Calculated properties

formula	system	method	remark	result
decomposition of surface-bound Ni(C2H5)Cl to surface-bound NiCl and C2H5 on aluminum-terminated NiAl(100)	-	rev-vdW-DF2	this method missed its lab check	activation barrier relative to the adsorbed reactant 0.51 eV
bond-breaking step Al(CH3)Cl* → AlCl* + CH3* on the Al/Cu-terminated (101) slab of θ-CuAl2	-	optB88-vdW//rev-vdW-DF2	the same calculation in rev-vdW-DF2 missed its lab check	activation barrier relative to the adsorbed reactant 0.72 eV
bond-breaking step HCOOH* → COOH* + hydrogen adatom on iridium (111) with a preadsorbed PF3 density of 2.9 nm⁻²	1.03 nm² of surface per periodic cell	r2SCAN+rVV10//rev-vdW-DF2	the same calculation in rev-vdW-DF2 missed its lab check on clean surfaces' barriers	activation barrier relative to the adsorbed reactant 0.60 eV; transition-state energy relative to the separately adsorbed products 1.46 eV; transition-state energy relative to that on the clean surface, both referenced to the gas phase -0.05 eV
the reaction Ti(N(CH3)2)2Cl2* → Ti(N(CH3)2)Cl2* + N(CH3)2* on Al-terminated γ-TiAl(110) precovered with 3.7 N(CH3)2 per nm²	1.37 nm² cell	RPBE//rev-vdW-DF2	the layer rearranges into a higher form than its reference, and a lower one may exist; the reactant is unbound in this method, so this means little	activation barrier relative to the adsorbed reactant 5.13 eV
SiH3CH3(ads) → CH3(ads) + SiH3(ads) on Si-terminated TiSi2(111) (C54 phase) precovered with 5.9×10¹⁴ I atoms/cm²	1.36 nm² of surface per periodic cell	optB88-vdW//rev-vdW-DF2	the same calculation in rev-vdW-DF2 missed its lab check on clean surfaces' barriers; the layer has a lower arrangement that the search missed; DFT didn't follow the whole path	activation barrier relative to the adsorbed reactant 1.82 eV; transition-state energy relative to the gas-phase reactant 1.38 eV
Ta(CH3)3Cl2* → Ta(CH3)3Cl* + Cl* step on Si-terminated TaSi2(10-12) at a N(CH3)2 precoverage of 3.9 nm⁻²	1.53 nm² of surface per periodic cell	r2SCAN+rVV10//rev-vdW-DF2	the same calculation in rev-vdW-DF2 missed its lab check on clean surfaces' barriers	activation barrier relative to the adsorbed reactant 1.31 eV; transition-state energy relative to the gas-phase reactant 0.75 eV
surface reaction CH3CH2CH2CH2(ads) → CH3CH2CH2CH(ads) + H(ads) on ScSi(010) with mixed Sc/Si termination (c < a < b)	-	RPBE//rev-vdW-DF2	-	activation barrier relative to the adsorbed reactant 1.97 eV
the reaction HCOOH* → CHOH* + O* on Rh(111) precovered with 1.3 acac per nm²	1.57 nm² cell, acac: acetylacetonate	rev-vdW-DF2	this method missed its lab check on clean surfaces' barriers; the barrier may be too high, as the path starts above the reactants' lowest state	activation barrier relative to the adsorbed reactant 1.03 eV; transition-state energy relative to the separately adsorbed products 1.03 eV
the reaction cyclo[C(CH3)(SiH)CHCHCHCH]* → (MeCp)* + SiH* on Si-terminated HfSi(210) (axes b < c < a)	-	r2SCAN+rVV10//rev-vdW-DF2	the same calculation in rev-vdW-DF2 missed its lab check	activation barrier relative to the adsorbed reactant 0.65 eV
reaction Al(EtCp)Cl2* → AlCl2* + (EtCp)* on Al/Ir-terminated IrAl(110)	-	rev-vdW-DF2	this method missed its lab check; an adsorbate's ring lies on the surface, and has nearly left its metal	activation barrier relative to the adsorbed reactant 0.64 eV
the reaction HCOOH* → CHOH* + O* on Mo(321) precovered with 7.2 Cl per nm²	1.11 nm² cell	r2SCAN+rVV10//rev-vdW-DF2	the same calculation in rev-vdW-DF2 missed its lab check on clean surfaces' barriers; the layer rearranges into a higher form than its reference, and a lower one may exist	activation barrier relative to the adsorbed reactant 0.39 eV; transition-state energy relative to the separately adsorbed products 1.39 eV; transition-state energy relative to that on the clean surface, both referenced to the gas phase 0.61 eV
reaction Co(EtCp)* → Co(cyclo[C(CHCH3)CHCHCHCH])* + H* on Co/Si-terminated CoSi2(110)	-	optB88-vdW//rev-vdW-DF2	the same calculation in rev-vdW-DF2 missed its lab check	activation barrier relative to the adsorbed reactant 0.90 eV
the reaction SiH3SiH* → SiH3* + SiH* on Mo/Si-terminated tetragonal MoSi2(110)	-	RPBE//rev-vdW-DF2	-	activation barrier relative to the adsorbed reactant 0.60 eV
Rh(C2H4)2* → Rh(C2H4)* + C2H4* on the Al/Rh-terminated RhAl(110) surface with 11.9 preadsorbed Al atoms/nm²	1.01 nm² of surface per periodic cell	rev-vdW-DF2	this method missed its lab check on clean surfaces' barriers	activation barrier relative to the adsorbed reactant 0.33 eV; transition-state energy relative to the separately adsorbed products 1.26 eV
RuCl4* → RuCl3* + Cl* step on CsCl-type RuSi(110) with Ru/Si termination and a CH3 precoverage of 7.2 nm⁻²	0.97 nm² of surface per periodic cell	rev-vdW-DF2	this method missed its lab check on clean surfaces' barriers; the surface itself rearranges; the layer rearranges into a higher form than its reference, and a lower one may exist; the saddle has no imaginary mode on a rigid slab	activation barrier relative to the adsorbed reactant 0.77 eV
reaction Ni(CH2CHCH2)(Cp)* → Ni(cyclo[CCHCHCHCH])(CH2CHCH2)* + H* on Si-terminated NiSi2(111) precovered with 7.8 Cl per nm²	1.15 nm² of surface per periodic cell	rev-vdW-DF2	this method missed its lab check on clean surfaces' barriers; the surface itself rearranges; the layer rearranges into a higher form than its reference, and a lower one may exist; a lower path may have been missed	activation barrier relative to the adsorbed reactant 2.18 eV; transition-state energy relative to the gas-phase reactant 1.52 eV
reaction Hf(N(CH3)2)4(NH)* → Hf(HN(CH3)2)(N(CH3)2)3N* on Hf/N-terminated HfN(100)	-	rev-vdW-DF2	this method missed its lab check	activation barrier relative to the adsorbed reactant 1.54 eV
reaction Ru(Me-amd)2(CO)* → Ru(Me-amd)2* + CO* on Al/Ru-terminated RuAl(110)	Me-amd: N,N'-dimethylacetamidinate	RPBE//rev-vdW-DF2	the saddle has no imaginary mode on a rigid slab; the barrier may be too low, as DFT didn't follow the whole path; the top lies below the separated reactants or products	activation barrier relative to the adsorbed reactant -0.16 eV
Al(C2H5)3* → Al(C2H5)2* + C2H5* on the Al/Cu-terminated η2-CuAl(001) surface, indexed with b < c < a	-	rev-vdW-DF2	this method missed its lab check; the saddle has no imaginary mode on a rigid slab	activation barrier relative to the adsorbed reactant 0.02 eV; transition-state energy relative to the gas-phase reactant -1.48 eV
H2O(ads) → OH(ads) + H(ads) on Ru(0001) with 1.3 nm⁻² of preadsorbed 2,3-dimethylbutadiene	1.59 nm² cell, dmbd: 2,3-dimethylbutadiene	r2SCAN+rVV10//rev-vdW-DF2	the same calculation in rev-vdW-DF2 missed its lab check on clean surfaces' barriers	activation barrier relative to the adsorbed reactant 0.74 eV; transition-state energy relative to the separately adsorbed products 1.24 eV
reaction CoCp(CO)2* → Co(CO)2* + (Cp)* on Co/Si-terminated CoSi(100) precovered with 5.1 CH3 per nm²	1.56 nm² of surface per periodic cell	rev-vdW-DF2	this method missed its lab check on clean surfaces' barriers; DFT didn't follow the whole path	activation barrier relative to the adsorbed reactant 1.23 eV; transition-state energy relative to the gas-phase reactant -0.53 eV
reaction AlCpI* → AlI* + (Cp)* on Al-terminated D023-ZrAl3(110)	-	rev-vdW-DF2	this method missed its lab check	activation barrier relative to the adsorbed reactant 0.34 eV
Si2H6* → SiH3SiH2* + H* step on PtSi(011) with Si termination, axes b < a < c, and 6.3 Cl per nm² preadsorbed	1.58 nm² of surface per periodic cell	optB88-vdW//rev-vdW-DF2	the same calculation in rev-vdW-DF2 missed its lab check on clean surfaces' barriers	activation barrier relative to the adsorbed reactant 0.58 eV; transition-state energy relative to the gas-phase reactant 0.19 eV
the reaction Ta(NH2)Cp(CO)2* → Ta(NH2)Cp(CO)* + CO* on N-terminated ε-TaN(10-11)	-	optB88-vdW//rev-vdW-DF2	the same calculation in rev-vdW-DF2 missed its lab check	activation barrier relative to the adsorbed reactant 0.32 eV